{"compound": "3C-silicon carbide", "space_group": "F-43m", "system": "As-on-Si substitution, +1 charge state, 1 × 10²⁰ defects per cm³, excluding phonon scattering by free carriers", "method": "HSE06 (partly with r²SCAN force constants) + T-matrix and Boltzmann transport", "remark": "the same calculation in r2SCAN missed its lab check on dopants that give free carriers; the defect's scattering is probably a little low", "mean phonon-defect scattering rate (2 THz) [ns⁻¹]": 0.21, "mean phonon-defect scattering rate (3 THz) [ns⁻¹]": 1.3, "mean phonon-defect scattering rate (4 THz) [ns⁻¹]": 6.0, "mean phonon-defect scattering rate (6 THz) [ns⁻¹]": 110, "mean phonon-defect scattering rate (8 THz) [ns⁻¹]": 120, "mean phonon-defect scattering rate (12 THz) [ns⁻¹]": 49}